Computed values

At the r2SCAN+rVV10 level, a surface N atom (bonded to 3 Al, and to Hf of the adsorbate; 1.8 Å below the adsorbate-free surface's top heavy atom) beside the adsorbed product of the step N-H* + N-Hf(NH2)3* → (N)2Hf(NH2)2* + NH3 (earlier: HfCl4 binds at N-H and loses Cl as HCl, then NH3 replaces the grafted group's Cl with NH2, releasing HCl (three times)) on AlN(10-10), with one NH2 on each top Al and one H on each top N (coverage 1.08 per nm²) (remark: the product may have lower forms) shows a minimum bond distance r_min(N–Al) of 1.85 Å, a d_max(N–Al) of 1.90 Å and a nitrogen–hafnium bond distance to the adsorbate of 2.18 Å.